Simulation summary

Crystal  Space group  Case  Functional  Remark  Formation energy [eV]
Cu2RhSe4  P2/m, no. 10  neutral Se monovacancy (VSe) (next to 2 Cu and 2 Rh), 28-atom cell, from the pure elements  r²SCAN+D3(BJ)  doubtful: it includes the strain energy of another functional's geometry  2.14